DFT results

Task: estimate the HSE result for the (1 0 0) U₂Fe₂Sn surface in P4/mbm, no. 127 (10.8 Å film).
Answer: work function 3.39 eV

Q: What does LDA give for Li substituting for Ir in Cr3Ir in Pm-3n (1 in 8)?
A: The density of states within about 0.4 eV of the Fermi level is 1.268 states/eV per atom.

Task: estimate the HISS result for the (1 1 0) Rh₃Co₇ surface in Amm2, no. 38 (5.8 Å film).
Answer: work function 4.32 eV

Q: What does MACE-MPA-0 (machine-learned potential) give for Ca₆Cu₂N₄SO in I4/mmm, no. 139?
A: The bulk modulus is 78 GPa.

Task: estimate the PBEsol+SOC result for PtNi₄ in I4/m, no. 87.
Answer: theoretical band gap 0.00 eV

Task: estimate the HSE result for Ca₂Zn₇Cu₅Ge₄ in Fmm2, no. 42.
Answer: volume 16.3 Å³/atom

Task: estimate the HSE result for a (001) thin film of Y₃Sc₂ (about 8 Å thick ({11-21} on the underlying hexagonal axes), with La for the outermost Sc).
Answer: theoretical band gap 0.00 eV

Task: estimate the PET-OMat-S (machine-learned potential) result for Ti₂Ru₄PtAl₃ in R3m, no. 160.
Answer: volume 14.1 Å³/atom

Task: estimate the LDA result for a freestanding sheet of SnPS₃ in R3̄, no. 148 (2 layers).
Answer: theoretical band gap 1.51 eV

Q: What does HISS give for a neutral Ge vacancy (site 2 of 2) in Sn5Ge2Si3 in Imm2 (30-atom cell)?
A: The density of states within about 0.4 eV of the Fermi level is 0.161 states/eV per atom.

Q: What does r²SCAN give for hafnium-site scandium (ScHf) in HfSnO₄ in I4̄m2, no. 119 (1 in 5)?
A: The theoretical widest gap near the Fermi level is 3.767 eV and the theoretical gap between filled and empty levels is 0.000 eV.

Q: What does GGA-PBEsol give for the (1 1 0) Co₃Al surface in Fm3̄m, no. 225 (4.0 Å film)?
A: The theoretical band gap is 0.00 eV.

Task: estimate the PET-OMat-S (machine-learned potential) result for Ga₆Al₂P₄Sb₃As in Cm, no. 8.
Answer: formation energy -0.29 eV/atom

Task: estimate the optB86b-vdW result for the (1 0 0) NaAlSe₂ surface in I4/mcm, no. 140 (15.1 Å film).
Answer: theoretical smallest direct gap 2.310 eV

Q: What does HSE give for the (0 1 0) Y₃GaSe₂ surface in Immm, no. 71 (5.7 Å film) (remark: doubtful: it includes the strain energy of another functional's geometry)?
A: The surface energy is 0.69 J/m2.

Q: What does r²SCAN give for NaICl₂ in P6₃/mmc, no. 194?
A: The hole mass (harmonic mean over directions) is 1.240 m_e.

Task: estimate the r²SCAN result for the (0001) surface of NbAu4 in R-3m (11.9 Å film).
Answer: mean distance to the nearest neighbour 2.892 Å, distance between the film's outermost nuclei 9.565 Å and shortest distance between two atoms 2.876 Å

Q: What does SevenNet-0 (machine-learned potential) give for a neutral Co vacancy (next to 2 Co and 10 Pt) in Co3Pt13 in Amm2 (32-atom cell, Co-rich)?
A: The formation energy is 0.97 eV.

Task: estimate the r²SCAN result for the (101̄0) La₃Pt₂NiSn₃ surface in P6̄2m, no. 189 (6.6 Å film).
Answer: mean distance to the nearest neighbour 2.845 Å, distance between the film's outermost nuclei 5.189 Å and shortest distance between two atoms 2.634 Å

Task: estimate the rVV10 result for neutral hydrogen at an interstitial site (Hᵢ) in CaInCl₃ in Cmcm, no. 63 (30-atom cell, from the pure elements).
Answer: formation energy 1.70 eV

Q: What does GGA-PBEsol give for the (0 0 1) MgScPt surface in Pnma, no. 62 (12.4 Å film)?
A: The density of states within about 0.2 eV of the Fermi level is 0.665 states/eV per atom.

Task: estimate the MACE-MPA-0 (machine-learned potential) result for Ti₄AuGaC₂ in P6̄m2, no. 187.
Answer: volume 13.9 Å³/atom

Task: estimate the MS-PBEl result for the (0 1 0) Au₂Ag₃ surface in Fdd2, no. 43 (10.5 Å film) (remark: doubtful: it includes the strain energy of another functional's geometry).
Answer: surface energy 0.81 J/m2

Task: estimate the r²SCAN result for the (112̄0) Co₂AgAl surface in P3m1, no. 156 (4.0 Å film).
Answer: density of states within about 0.2 eV of the Fermi level 0.659 states/eV per atom, spin polarisation near the Fermi level -32.80 % and largest spin moment on one atom 2.139 μB

Task: estimate the HSE result for the (1 0 0) Sr₂GaSbP surface in P2₁/m, no. 11 (13.9 Å film).
Answer: density of states within about 0.2 eV of the Fermi level 0.311 states/eV per atom

Task: estimate the PET-OMat-S (machine-learned potential) result for Bi substituting for Te (site 3 of 7) in CdHg4Zn2Te7 in Imm2 (1 in 14).
Answer: substitution energy 1.31 eV

Q: What does r²SCAN give for zinc-site chromium (CrZn) in ZnTa₂O₆ (zinc tantalate) in P4₂/mnm, no. 136 (1 in 4)?
A: The lattice constant a is 4.733 Å, the lattice constant c is 9.185 Å, the mean distance from the doped site to its 6 nearest neighbours is 2.056 Å and the change in volume per atom is -0.325 %.

Task: estimate the HSE result for the (112̄0) MgLa₂MnO₆ surface in R3̄, no. 148 (11.0 Å film).
Answer: ionization energy 6.98 eV

Task: estimate the EAM (force field) result for Fe₂PtPdNi₂ in P4/mmm, no. 123 (remark: doubtful: it relaxed to a cell whose proportions differ from the given one's by over 8%).
Answer: volume 12.2 Å³/atom

Q: What does r²SCAN give for platinum-site gold (AuPt) (site 1 of 4) in Ti₂Pt₉Ge in P4/mmm, no. 123 (1 in 18)?
A: The density of states within about 0.4 eV of the Fermi level is 0.542 states/eV per atom.

Q: What does r²SCAN give for ZrTiTe₃ in P2₁/m, no. 11?
A: The formation energy is -0.96 eV/atom.

Q: What does SevenNet-0 (machine-learned potential) give for Li₂NbF₆ in P3̄1m, no. 162?
A: The formation energy is -2.92 eV/atom.